Calculated properties

According to r2SCAN+rVV10, Ca3GeSe2S2 (space group P2_1) has a decomposition energy (negative if stable) of 42 meV per atom.
According to r2SCAN+U, InMn2SbO6 (space group R3) has a decomposition energy (negative if stable) of 9 meV per atom.
At the r²SCAN level, aluminum(III) oxide (space group C2/c) shows a decomposition energy (negative if stable) of 32 meV per atom.
At the r2SCAN+rVV10 level, Sn2K2O3 (space group I2_13) shows a decomposition energy (negative if stable) of -50 meV per atom.
At the r²SCAN level, Cr7Mg5O16 (space group C222_1) shows a decomposition energy (negative if stable) of 3 meV per atom.
According to r²SCAN, Ta2Ti4Sr4NaKN12 (space group P4/nmm) has a decomposition energy (negative if stable) of 39 meV per atom.
According to r²SCAN, Cd18Zr36N19 (space group Amm2) has a decomposition energy (negative if stable) of 24 meV per atom and a N(EF) of 0.44 per eV per atom.
According to r2SCAN+rVV10, Sr2Ca3V3O13 (space group P-6) has a decomposition energy (negative if stable) of 20 meV per atom.